Relaxed structures from a DFT study of interstitial H near the interface of amorphous HfO2 on amorphous SiO2

They can include metastable forms and reference structures, such as a clean host or a free molecule. Learned potentials proposed many of the starting structures, and made any amorphous part.

A periodic cell (HHf40O150Si35, net moment 1 μB), relaxed in HSE06:
226
Lattice="11 0 0 0 11 0 0 0 24.3671" pbc="T T T"
O 7.021 3.677 0.034
Hf 8.058 7.359 0.138
Si 7.984 2.373 0.163
Hf 3.348 10.795 0.214
O 1.208 3.282 0.554
O 0.83 8.776 0.58
O 7.03 1.271 0.936
Hf 4.344 7.624 0.886
O 9.298 2.814 1.052
Hf 10.595 4.628 1.144
O 6.26 8.014 1.193
O 1.679 0.29 1.275
O 9.037 8.712 1.409
Hf 10.851 10.442 1.391
O 8.727 5.836 1.495
Hf 7.276 10.095 1.482
O 4.008 0.928 1.863
O 3.495 9.317 1.857
O 9.02 0.147 1.977
Hf 2.251 2.131 2.06
O 0.657 5.876 2.284
O 4.168 3.409 2.527
O 3.452 6.727 2.46
Hf 5.659 1.978 2.702
O 0.155 1.389 2.89
O 5.845 10.819 2.933
O 7.381 3.038 2.971
O 0.207 9.147 2.997
Hf 9.236 1.891 3.09
O 9.823 4.128 3.214
Hf 7.915 4.986 3.223
Hf 1.632 7.64 3.212
O 7.538 9.147 3.302
O 1.504 3.462 3.399
Hf 9.342 8.307 3.411
Hf 3.735 10.481 3.488
O 5.995 5.529 3.64
Hf 4.024 5.119 3.678
O 2.547 1.033 3.907
Hf 0.395 4.997 4.315
O 8.359 6.689 4.338
O 8.182 0.607 4.358
O 10.927 7.117 4.396
O 2.764 8.778 4.439
O 5.347 1.714 4.629
O 2.201 5.992 4.578
Hf 6.677 10.114 4.846
Hf 1.121 1.984 4.984
O 10 2.333 5.16
O 4.688 10.187 5.206
O 3.887 3.909 5.321
O 9.282 9.106 5.315
O 7.66 4.446 5.438
O 6.151 8.191 5.457
O 4.49 6.308 5.571
O 0.285 0.18 5.69
Hf 6.556 6.247 5.697
O 1.278 3.887 5.808
O 10.189 5.309 6.007
Hf 9.2 0.362 6.079
Hf 4.12 8.388 6.122
Hf 9.831 7.308 6.207
Hf 4.448 2.221 6.339
O 2.425 1.66 6.614
Hf 9.1 3.634 6.57
Hf 2.754 5.167 6.581
O 7.305 10.673 6.691
O 8.063 6.798 7.069
O 0.452 8.062 7.132
O 8.379 1.855 7.153
Hf 0.822 10.101 7.237
O 2.772 9.725 7.332
O 3.151 7.033 7.442
O 4.888 0.577 7.529
O 5.917 2.898 7.59
O 9.813 10.352 7.774
O 3.428 3.703 7.934
O 5.073 8.763 7.888
O 0.022 3.061 8.02
O 1.252 5.522 8.016
O 5.84 5.784 8.08
Hf 6.768 0.994 8.227
Hf 1.838 2.26 8.503
O 8.822 4.279 8.472
O 0.91 0.468 8.708
Hf 1.663 7.426 8.781
Hf 4.017 10.352 8.934
Hf 7.796 6.048 8.963
Hf 5.127 4.014 9.233
Hf 10.832 4.646 9.244
O 9.797 6.51 9.268
Hf 4.897 7.384 9.322
O 3.343 1.294 9.501
O 8.43 1.122 9.647
O 3.177 8.497 9.647
O 0.418 8.947 9.604
O 6.083 10.465 9.59
O 6.922 7.618 9.8
Hf 10.104 10.816 9.751
O 3.805 5.793 9.921
O 5.978 2.216 10.044
O 6.891 4.626 10.182
O 1.395 3.559 10.298
O 1.077 6.273 10.474
Hf 7.987 2.906 10.586
O 9.063 9.285 10.671
O 9.845 3.714 10.896
Hf 10.403 7.674 10.902
O 3.998 3.646 10.998
Hf 7.044 9.367 10.985
O 10.816 0.946 11.151
O 5.1 8.357 11.275
O 3.86 10.597 11.258
Hf 4.194 1.677 11.389
Hf 2.613 5.091 11.422
Hf 0.286 2.65 11.922
O 8.919 6.655 11.861
Si 4.145 9.314 12.193
O 7.328 10.871 12.193
O 2.376 1.919 12.364
O 7.869 2.416 12.442
O 0.371 7.762 12.589
O 5.439 1.569 12.893
O 3.506 5.921 12.968
O 7.187 8.183 12.957
O 2.897 8.694 13.011
Si 6.998 1.186 13.058
O 0.937 4.376 13.053
Si 8.352 7.061 13.292
O 5.167 9.747 13.409
O 0.333 1.922 13.801
Si 1.851 1.424 13.853
O 1.955 10.849 13.973
O 7.685 5.88 14.147
Si 0.022 7.583 14.14
Si 6.123 8.675 14.134
O 9.42 7.822 14.245
Si 4.261 6.075 14.385
Si 2.256 9.344 14.367
O 9.604 4.211 14.542
Si 0.213 4.575 14.535
O 5.274 7.365 14.503
O 7.428 0.93 14.596
O 5.066 4.69 14.625
O 0.368 6.16 14.788
O 2.836 2.079 14.928
O 0.903 8.678 14.917
Si 8.349 4.937 15.291
O 7.04 9.383 15.257
O 3.303 9.274 15.591
O 3.256 6.257 15.652
Si 7.656 10.837 15.737
O 0.768 3.853 15.88
O 7.184 4.003 15.926
Si 5.563 4.028 16.02
O 5.032 2.512 16.221
O 9.203 10.865 16.24
Si 3.531 1.967 16.375
O 8.935 5.839 16.5
O 0.356 1.351 16.811
H 5.569 7.664 16.945
O 3.519 0.484 16.953
O 6.806 0.201 17.054
Si 0.968 2.846 17.128
Si 3.479 9.905 17.054
O 4.805 4.831 17.22
Si 3.396 5.68 17.19
O 6.187 7.037 17.32
Si 10.041 0.602 17.423
O 2.565 2.78 17.388
O 4.924 9.457 17.61
Si 9.112 5.788 18.095
O 2.417 9.35 18.129
O 9.19 1.754 18.201
O 3.44 6.925 18.243
Si 6.215 10.237 18.183
O 0.279 3.301 18.526
O 10.526 6.452 18.495
O 8.883 4.281 18.591
O 7.186 9.039 18.649
O 10.416 10.548 18.592
Si 6.764 7.473 18.763
Si 9.759 3.028 19.032
O 8.076 6.619 18.975
Si 2.727 8.092 19.111
O 5.934 0.15 19.469
O 1.389 7.599 19.794
Si 10.846 7.21 19.888
O 5.875 7.177 20.075
Si 9.932 10.176 20.096
O 10.014 8.57 20.199
O 3.706 8.548 20.326
O 8.438 10.714 20.408
Si 7.011 0.432 20.634
O 9.64 2.836 20.646
O 7.188 2.021 20.748
O 10.59 6.167 21.106
Si 4.742 7.598 21.131
O 10.901 10.901 21.183
Si 8.318 2.805 21.589
O 3.922 6.311 21.672
O 7.765 4.275 21.943
O 6.336 10.906 21.99
O 5.456 8.436 22.34
Si 0.437 0.357 22.63
O 1.005 1.892 22.579
O 5.188 4.255 22.638
Si 10.688 6.604 22.664
O 1.041 7.55 22.653
O 2.59 4.142 22.767
Si 3.87 5.176 22.846
O 8.511 2.029 23.018
Si 6.167 9.717 23.029
O 1.743 10.318 22.951
Si 6.686 4.62 23.11
O 9.424 7.455 23.117
Si 1.977 2.828 23.498
O 6.826 6.139 23.543
Si 1.605 8.728 23.559
O 10.787 5.367 23.712
O 3.201 8.664 23.849
O 7.542 9.36 23.8
O 10.476 0.07 23.866
O 3.11 1.83 24.093
O 3.934 5.958 24.248
O 5.303 10.29 24.29

A periodic cell (HHf40O150Si35, charge -1), relaxed in HSE06:
226
Lattice="11 0 0 0 11 0 0 0 24.3671" pbc="T T T"
O 7.012 3.67 0.061
Si 7.975 2.365 0.19
Hf 8.015 7.356 0.158
Hf 3.333 10.78 0.219
O 1.181 3.278 0.56
O 0.829 8.761 0.624
O 7.009 1.261 0.937
Hf 4.312 7.596 0.886
O 9.282 2.8 1.083
Hf 10.556 4.618 1.161
O 6.22 8.031 1.181
O 1.658 0.289 1.281
O 9.001 8.707 1.41
Hf 10.832 10.451 1.431
O 8.69 5.838 1.52
Hf 7.251 10.097 1.482
O 3.522 9.326 1.833
O 3.99 0.921 1.868
O 8.985 0.139 1.988
Hf 2.237 2.126 2.068
O 0.629 5.857 2.285
O 4.128 3.4 2.532
O 3.413 6.72 2.458
Hf 5.63 1.973 2.718
O 0.11 1.326 2.907
O 5.83 10.818 2.937
O 7.353 3.026 2.989
O 0.165 9.138 3.015
Hf 9.203 1.877 3.125
O 9.79 4.117 3.226
Hf 1.584 7.62 3.217
Hf 7.883 4.981 3.268
O 7.496 9.127 3.296
O 1.445 3.428 3.398
Hf 9.298 8.294 3.42
Hf 3.717 10.472 3.488
O 5.965 5.518 3.65
Hf 3.999 5.117 3.689
O 2.515 1.015 3.906
Hf 0.363 4.971 4.329
O 8.154 0.587 4.374
O 8.336 6.683 4.36
O 10.892 7.097 4.39
O 2.746 8.768 4.407
O 5.305 1.708 4.632
O 2.164 5.976 4.573
Hf 6.653 10.086 4.862
Hf 1.089 1.946 5.003
O 9.971 2.321 5.17
O 4.663 10.181 5.207
O 3.859 3.894 5.314
O 9.236 9.098 5.315
O 7.641 4.447 5.461
O 6.112 8.168 5.467
O 4.447 6.295 5.567
O 0.249 0.163 5.753
O 1.256 3.864 5.803
Hf 6.514 6.225 5.766
O 10.163 5.295 6.021
Hf 9.163 0.339 6.108
Hf 4.077 8.388 6.13
Hf 9.803 7.296 6.209
Hf 4.417 2.21 6.357
O 2.393 1.648 6.619
Hf 9.082 3.614 6.612
Hf 2.729 5.15 6.579
O 7.26 10.656 6.704
O 8.329 1.845 7.148
O 8.043 6.824 7.08
O 0.427 8.044 7.112
O 2.724 9.728 7.334
Hf 0.768 10.082 7.326
O 3.108 7.026 7.417
O 4.848 0.569 7.544
O 5.886 2.893 7.585
O 9.739 10.334 7.808
O 3.406 3.686 7.921
O 5.038 8.765 7.883
O 10.968 3.074 7.991
O 1.238 5.496 8.008
O 5.848 5.802 8.021
Hf 6.717 0.975 8.262
Hf 1.793 2.247 8.508
O 8.776 4.284 8.506
O 0.818 0.502 8.745
Hf 1.631 7.405 8.769
Hf 7.784 6.11 8.983
Hf 3.995 10.332 8.966
Hf 5.093 4.017 9.232
Hf 10.806 4.652 9.239
O 9.802 6.53 9.226
Hf 4.879 7.376 9.318
O 3.299 1.277 9.506
O 0.4 8.951 9.548
O 8.416 1.186 9.624
O 3.135 8.47 9.617
O 6.016 10.485 9.659
O 6.907 7.662 9.809
Hf 9.987 10.833 9.794
O 3.805 5.758 9.887
O 5.961 2.241 10.026
O 6.835 4.683 10.171
O 1.37 3.518 10.26
Hf 7.956 2.98 10.544
O 1.056 6.252 10.462
O 9.02 9.257 10.684
O 9.847 3.708 10.878
Hf 10.393 7.703 10.894
O 3.97 3.613 10.992
O 10.796 0.895 11.202
O 5.016 8.269 11.218
Hf 6.971 9.358 11.186
O 3.785 10.553 11.261
Hf 4.176 1.64 11.395
Hf 2.579 5.054 11.419
O 9.004 6.577 11.838
Hf 0.263 2.625 11.891
O 7.566 0.017 12.069
Si 4.192 9.288 12.188
O 2.387 1.9 12.409
O 7.827 2.571 12.413
O 0.425 7.865 12.549
O 5.489 1.512 12.832
O 1.01 4.354 12.938
O 7.32 8.181 12.921
Si 7.082 1.239 12.992
O 3.418 5.869 12.978
O 5.494 9.75 13.068
O 3.06 8.749 13.195
Si 8.396 7.016 13.257
O 0.32 2.026 13.818
O 1.652 10.796 13.798
Si 1.785 1.379 13.86
O 5.468 7.205 14.017
O 7.716 5.81 14.083
Si 0.103 7.544 14.091
O 9.506 7.668 14.244
O 9.666 4.175 14.346
Si 4.381 6.065 14.26
Si 6.152 8.722 14.255
Si 0.269 4.536 14.422
Si 2.205 9.431 14.405
O 7.543 1.024 14.525
O 5.023 4.588 14.553
O 0.517 6.106 14.655
O 2.776 1.826 15.032
O 0.966 8.584 14.961
O 7.511 9.424 14.978
Si 8.393 4.804 15.144
H 5.289 9.059 15.38
Si 7.812 10.866 15.609
O 7.217 3.844 15.735
O 3.65 6.468 15.681
O 3.142 9.73 15.663
O 0.74 3.888 15.828
Si 5.598 3.919 15.911
O 9.31 0.011 16.239
O 4.976 2.456 16.218
O 9.008 5.597 16.415
Si 3.456 1.998 16.484
O 6.816 0.14 16.857
O 0.426 1.455 16.902
Si 0.967 2.988 17.137
Si 4.365 6.287 17.124
O 5.041 4.808 17.163
Si 3.347 10.073 17.206
O 2.57 3.045 17.343
O 3.31 0.664 17.366
O 5.655 7.228 17.366
Si 10.109 0.681 17.464
O 4.791 9.663 17.736
Si 9.022 5.734 18.01
O 2.335 9.215 18.125
Si 6.207 10.314 18.071
O 9.24 1.797 18.274
O 3.301 6.685 18.276
O 0.242 3.47 18.513
O 10.379 6.456 18.491
O 7.106 9.051 18.53
O 7.855 6.614 18.598
Si 6.579 7.529 18.647
O 10.481 10.582 18.596
O 8.789 4.304 18.704
Si 9.762 3.1 19.084
Si 2.674 7.95 19.085
O 6.075 0.299 19.331
O 1.342 7.465 19.789
Si 10.782 7.172 19.877
O 5.88 7.187 20.065
Si 9.97 10.176 20.08
O 10.008 8.568 20.17
O 3.653 8.45 20.287
O 8.48 10.713 20.371
Si 7.067 0.455 20.575
O 9.69 2.888 20.701
O 7.247 2.033 20.784
O 10.504 6.159 21.117
Si 4.723 7.567 21.119
O 10.918 10.874 21.2
Si 8.357 2.828 21.631
O 3.938 6.263 21.671
O 6.339 10.846 21.87
O 7.773 4.287 21.986
O 5.415 8.427 22.321
O 0.986 1.869 22.599
Si 0.425 0.332 22.656
O 5.181 4.213 22.657
Si 10.63 6.598 22.673
O 0.981 7.548 22.67
O 2.572 4.117 22.763
Si 3.861 5.139 22.85
Si 6.147 9.72 22.976
O 1.73 10.296 22.981
O 8.534 2.039 23.053
Si 6.67 4.607 23.138
O 9.368 7.452 23.124
Si 1.954 2.814 23.513
O 6.777 6.129 23.57
Si 1.576 8.704 23.588
O 10.733 5.361 23.721
O 7.501 9.36 23.788
O 10.458 0.039 23.883
O 3.176 8.621 23.851
O 3.09 1.827 24.111
O 5.268 10.347 24.195
O 3.91 5.92 24.252

A periodic cell (HHf80O300Si70, charge +1), relaxed in HSE06:
451
Lattice="11 11 0 -11 11 0 0 0 24.3671" pbc="T T T"
Hf -2.983 7.363 0.141
O -3.957 14.679 0.091
O 7.006 14.68 0.067
Hf -2.975 18.356 0.115
Hf -7.756 10.754 0.244
Hf 3.364 10.789 0.22
Si -3.016 13.351 0.178
Si 7.999 13.396 0.179
O 0.753 19.656 0.422
O 1.175 3.3 0.562
O 0.857 8.796 0.631
O 1.202 14.282 0.567
Hf -6.69 7.615 0.885
Hf 4.336 7.602 0.907
O -3.988 12.238 0.917
O 7.07 12.269 0.949
O -1.689 2.839 1.067
Hf -0.408 4.672 1.141
O -1.698 13.783 1.061
Hf -0.413 15.621 1.124
O -4.784 8.018 1.224
O 6.253 8.043 1.193
Hf -0.223 21.255 1.208
O -9.47 11.261 1.279
O 1.715 11.297 1.31
O -2.011 8.686 1.423
Hf -0.125 10.484 1.446
O -2.287 16.825 1.438
O -1.96 19.718 1.373
O -2.286 5.825 1.485
Hf -3.743 10.073 1.495
Hf 7.295 10.112 1.468
O -7.64 9.263 1.872
O 3.534 9.324 1.86
O -7.07 11.864 1.875
O 4.046 11.932 1.86
O -1.999 11.13 1.991
O 9.106 11.158 1.962
Hf 2.296 13.148 2.05
Hf -8.788 13.13 2.068
O 0.642 5.924 2.294
O 0.638 16.863 2.28
O 3.42 6.722 2.474
O -6.811 14.348 2.463
O 4.173 14.404 2.531
O 3.452 17.707 2.475
Hf -5.36 12.924 2.677
Hf 5.685 12.983 2.704
O -5.204 10.778 2.918
O 5.877 10.829 2.927
O 0.134 12.329 2.898
O -3.644 13.987 2.941
O 0.213 20.076 2.913
O 0.248 1.671 3.004
O 0.187 9.157 3.024
O 7.418 14.029 2.988
Hf -1.718 1.911 3.081
Hf -1.778 12.873 3.095
Hf -3.143 15.946 3.127
O -1.147 4.159 3.231
Hf -3.073 4.986 3.222
Hf 1.628 7.665 3.229
O -1.214 15.125 3.193
Hf 1.645 18.611 3.221
O -3.473 9.155 3.332
O 7.574 9.167 3.277
O 1.745 3.636 3.4
Hf -1.674 8.31 3.424
O 1.472 14.439 3.385
Hf -1.651 19.275 3.397
Hf -7.321 10.453 3.5
Hf 3.755 10.494 3.488
Hf 3.909 5.02 3.625
O -4.996 5.516 3.641
O -5.076 16.47 3.568
Hf 4.033 16.114 3.689
O -8.454 12.034 3.929
O 2.569 12.051 3.903
O -2.702 17.655 4.236
Hf 0.412 5.037 4.326
O -2.648 6.688 4.338
O 8.227 11.605 4.341
Hf 0.369 15.973 4.3
O -0.08 7.13 4.422
O 2.773 8.81 4.449
O -2.843 11.6 4.368
O -0.092 18.094 4.406
O -8.28 8.761 4.479
O 2.197 6.043 4.624
O -5.645 12.683 4.624
O 5.367 12.714 4.626
O 2.187 16.965 4.577
Hf 6.704 10.123 4.827
Hf -4.361 10.128 4.853
Hf 1.13 2.026 4.986
Hf 1.117 12.97 4.97
O -1.012 13.324 5.139
O -1.007 2.355 5.201
O -6.351 10.176 5.21
O 4.713 10.2 5.205
O 3.917 3.918 5.337
O -1.711 9.101 5.336
O 3.87 14.89 5.32
O -1.714 20.058 5.297
O -3.337 4.449 5.442
O 6.163 8.208 5.423
O -3.389 15.415 5.367
O -4.863 8.194 5.461
O 4.491 6.333 5.569
Hf -4.461 17.245 5.551
O 4.486 17.291 5.567
Hf -4.443 6.251 5.686
O -10.71 11.203 5.653
O 0.281 11.173 5.673
O 1.289 3.908 5.811
O 1.26 14.87 5.8
O -0.803 5.32 6.038
O -0.844 16.281 5.984
Hf -6.888 8.372 6.137
Hf 4.146 8.398 6.122
Hf -1.805 11.332 6.074
Hf 9.21 11.399 6.077
Hf -1.159 7.32 6.237
Hf -1.17 18.286 6.21
Hf -6.537 13.204 6.334
Hf 4.439 13.208 6.327
Hf -1.965 14.617 6.499
Hf -1.902 3.654 6.57
Hf 2.789 5.181 6.591
O 2.421 12.637 6.607
O -8.558 12.66 6.615
Hf 2.732 16.149 6.574
O -3.702 10.65 6.699
O 7.321 10.685 6.674
O -2.977 17.734 7.003
O -2.944 6.785 7.067
O 0.493 8.054 7.134
O -2.62 12.831 7.146
O 0.444 19.05 7.129
Hf 0.845 10.097 7.209
O 8.373 12.873 7.159
Hf 0.834 21.09 7.172
O -8.228 9.706 7.338
O 2.795 9.713 7.339
O 3.135 18.014 7.437
O 3.226 7.026 7.512
O -6.118 11.566 7.537
O 4.891 11.569 7.538
O -5.074 13.878 7.598
O 5.906 13.899 7.571
O 9.833 10.34 7.737
O -1.165 10.32 7.76
O 3.432 3.693 7.948
O -5.936 8.742 7.897
O 5.099 8.777 7.904
O 3.415 14.685 7.932
O 0.035 3.059 8.021
O 1.283 5.527 8.016
O 0.037 14.022 8.028
O 1.23 16.519 8.013
O -5.169 5.777 8.086
O -5.213 16.747 8.149
Hf -4.231 11.971 8.232
Hf 6.77 12.007 8.201
O -2.174 15.262 8.407
Hf 1.851 2.248 8.501
O -2.199 4.226 8.521
Hf 1.838 13.238 8.502
O -10.072 11.443 8.661
O 0.934 11.432 8.697
Hf 1.675 7.42 8.798
Hf 1.66 18.419 8.783
Hf -6.985 10.339 8.946
Hf 4.019 10.338 8.937
Hf -3.216 16.975 8.892
Hf -3.214 6.048 8.961
Hf -0.151 4.645 9.238
O -1.204 6.503 9.216
Hf -5.878 14.981 9.25
Hf 5.115 15.019 9.222
Hf -0.18 15.617 9.215
Hf 4.859 7.344 9.292
Hf -6.111 7.372 9.341
O -1.242 17.486 9.269
O -7.669 12.272 9.524
O 3.351 12.266 9.527
O 0.422 8.923 9.612
O -4.929 10.444 9.591
O 6.147 10.478 9.601
O -2.568 12.087 9.645
O 8.446 12.091 9.624
O 0.403 19.931 9.602
O 6.949 7.622 9.719
O -7.83 8.487 9.654
O 3.188 8.507 9.672
Hf -0.886 10.78 9.733
Hf 10.16 10.799 9.712
O -4.08 7.606 9.804
O 3.794 16.782 9.924
O 3.766 5.8 9.976
O 6 13.214 10.017
O -5.022 13.187 10.057
O -4.124 4.628 10.182
O -4.083 15.592 10.176
O 1.387 3.529 10.306
O 1.399 14.55 10.275
Hf 8.043 13.938 10.447
O 1.041 6.244 10.464
O 1.063 17.277 10.493
Hf -3.029 13.858 10.607
O -1.941 9.263 10.657
O 9.074 9.312 10.675
Hf 7.083 9.256 10.808
O -1.131 3.722 10.883
Hf -0.61 7.649 10.886
O -1.167 14.679 10.864
Hf -0.591 18.653 10.907
Hf -3.955 9.355 10.988
O -7.005 14.62 10.994
O 4.007 14.638 10.997
O -0.15 0.921 11.125
O -0.154 11.915 11.118
O -5.899 8.339 11.288
O 5.183 8.341 11.281
O -7.14 10.576 11.289
O 3.994 10.585 11.294
Hf 2.555 5.024 11.413
Hf -6.83 12.656 11.42
Hf 4.223 12.674 11.378
Hf 2.601 16.063 11.449
O -2.079 6.604 11.834
Hf 0.259 2.62 11.95
Hf 0.284 13.625 11.876
O -2.066 17.68 11.913
Si -6.835 9.296 12.225
Si 4.243 9.286 12.23
O -3.672 10.874 12.173
O 2.402 12.891 12.327
O 8.032 13.335 12.309
O -8.63 12.942 12.41
O -3.151 13.407 12.467
O 0.365 7.763 12.563
O 7.327 10.755 12.618
O 0.332 18.915 12.592
O -3.757 8.183 12.94
O 7.316 8.308 12.932
O -5.575 12.547 12.913
O 5.534 12.649 12.876
O 0.874 4.346 13.045
O 2.936 8.691 12.959
O 1.032 15.358 12.955
O 3.485 16.868 13.03
O 3.298 5.726 13.07
O -8.067 8.677 13.068
Si -4.016 12.163 13.068
Si 7.079 12.362 13.129
Si -2.64 7.009 13.268
Si -2.635 18.088 13.346
O -5.791 9.723 13.423
O 5.194 9.737 13.51
Si 6.772 9.621 13.712
O 0.317 1.901 13.833
Si 1.863 12.43 13.82
O 0.34 12.913 13.751
Si -9.155 12.427 13.899
O -9.058 10.847 13.958
O 2.001 10.859 13.961
O -3.319 5.808 14.097
Si 0.029 7.573 14.116
Si -4.83 8.641 14.129
Si 0.046 18.624 14.142
O -1.577 7.76 14.235
O -1.35 15.2 14.209
O -3.323 16.887 14.156
O 5.172 7.161 14.311
Si 2.271 9.337 14.307
O -1.56 18.802 14.331
Si 4.178 5.875 14.398
O -5.625 7.279 14.38
Si -8.713 9.364 14.405
Si 0.246 15.583 14.404
Si 4.324 17.028 14.395
O -1.393 4.167 14.545
Si 0.206 4.574 14.542
O -3.577 11.883 14.593
O -5.999 15.495 14.601
O 0.441 17.16 14.646
O 7.514 12.311 14.686
O 5.03 15.587 14.668
O 0.39 6.159 14.768
H 4.791 7.891 14.814
O 0.915 8.686 14.865
O 2.807 13.157 14.886
O -8.182 13.067 14.995
O 0.953 19.663 14.966
Si -2.589 15.783 15.101
O 7.414 9.8 15.151
Si -2.679 4.864 15.258
O -3.936 9.335 15.277
O 3.358 9.215 15.493
O -7.662 9.393 15.626
O -3.754 14.82 15.7
O 3.382 6.153 15.809
Si -3.383 10.811 15.759
Si 7.94 11.219 15.797
O 0.7 14.884 15.785
O 3.535 17.354 15.79
O -3.831 3.891 15.877
O 0.772 3.916 15.911
Si -5.358 14.898 15.964
Si 5.546 14.89 16.046
O 9.504 11.246 16.148
O -1.859 10.875 16.317
O -5.954 13.433 16.295
O 4.922 13.407 16.312
Si 3.36 12.967 16.39
O -1.842 16.438 16.37
O -2.13 5.788 16.462
Si -7.496 13.004 16.454
O 0.23 12.453 16.819
Si 3.484 9.93 16.935
O 3.035 11.466 16.862
O 0.6 1.49 17.02
O -4.299 11.208 17.02
Si -7.634 9.963 17.133
O -7.706 11.557 17.108
Si 0.847 13.948 17.091
Si 1.082 3.043 17.229
Si 4.157 6.141 17.238
O 7.206 11.382 17.204
O -5.862 15.84 17.207
Si 4.309 17.24 17.222
O 5.032 10.024 17.253
O 4.949 15.746 17.295
O 2.689 3.037 17.404
O -5.37 7.168 17.376
O 2.443 13.877 17.367
O 5.166 7.394 17.503
Si -1.04 11.675 17.47
Si 10.248 11.748 17.503
O -6.238 9.605 17.808
Si -2.137 16.726 17.921
O 2.645 9.067 17.991
O -3.504 17.512 18.021
Si -2.006 5.827 18.061
O -8.705 9.197 18.065
Si 6.301 10.409 18.105
Si -4.86 10.295 18.203
O -1.915 12.831 18.223
O -1.597 1.851 18.339
O 3.068 6.402 18.416
O 0.102 14.489 18.432
O 3.274 17.683 18.368
O -0.661 6.601 18.49
O -3.911 9.032 18.541
O 7.005 9.008 18.496
O 10.441 10.52 18.535
O -0.941 17.613 18.503
O 0.378 3.541 18.607
Si 6.399 7.51 18.551
O -0.615 10.65 18.65
O -2.098 4.344 18.656
Si -4.473 7.518 18.676
O -2.342 15.363 18.749
O -3.215 6.572 18.758
Si -1.367 14.125 19.04
Si -1.122 3.179 19.13
Si 2.699 7.863 19.07
Si 2.576 18.962 19.088
O 5.967 11.22 19.446
O -5.051 11.212 19.497
O 1.192 18.458 19.653
O 1.28 7.746 19.765
Si -0.245 7.298 19.884
Si -0.359 18.209 19.869
Si 9.933 10.209 20.048
O 5.989 7.095 20.068
O -5.254 7.252 20.056
Si -1.109 10.235 20.14
O 3.752 8.343 20.211
O -1.098 8.629 20.231
O -7.519 8.471 20.347
O 8.438 10.748 20.31
O -1.061 19.616 20.257
O -2.598 10.768 20.453
Si 7.044 11.493 20.611
O -1.284 2.983 20.738
Si -4.016 11.49 20.687
O 7.269 13.074 20.74
O -1.379 13.877 20.653
O -3.843 13.079 20.798
O -0.444 6.226 21.091
Si 4.814 7.516 21.106
Si -6.383 7.619 21.134
O 10.923 10.967 21.087
O -0.576 17.144 21.074
O -0.119 10.908 21.234
Si -2.643 2.877 21.62
Si -2.684 13.841 21.619
O 4.011 6.246 21.701
O 3.889 17.296 21.706
O -3.251 4.322 21.988
O 6.39 10.94 21.964
O -4.707 10.954 22.032
O -3.227 15.307 22.005
O -5.64 8.489 22.3
O 5.474 8.465 22.261
O 1.02 18.501 22.509
O 0.99 1.882 22.585
Si -10.573 11.348 22.564
O 1.001 12.889 22.598
Si -0.349 17.571 22.623
Si -0.339 6.631 22.659
O 1.009 7.582 22.673
Si 0.435 11.357 22.671
O -5.814 15.18 22.717
O 5.164 15.236 22.668
O 2.589 4.115 22.782
O 2.568 15.135 22.771
Si 3.882 5.129 22.885
O -9.285 10.286 22.895
Si 3.847 16.161 22.869
Si -4.914 9.737 23.034
Si 6.178 9.738 22.983
O 1.749 10.322 22.985
O -2.485 13.036 23.031
O 8.533 13.075 23.036
Si -4.348 4.627 23.147
O -1.618 7.456 23.124
O -1.587 18.438 23.125
Si -4.326 15.604 23.164
Si 1.586 19.665 23.436
Si 1.945 2.82 23.518
Si 1.967 13.826 23.512
O -4.249 6.148 23.584
Si 1.605 8.731 23.595
O -4.242 17.138 23.569
O -0.221 5.388 23.699
O 10.412 11.003 23.738
O -0.211 16.346 23.68
O -7.844 8.621 23.825
O -3.54 9.349 23.804
O 7.536 9.362 23.781
O 3.207 8.643 23.861
O -0.514 11.079 23.915
O 3.105 12.843 24.125
O 5.305 10.323 24.23
O -7.958 12.804 24.151
O 3.916 5.929 24.278
O -5.801 10.269 24.295
O 3.901 16.934 24.278
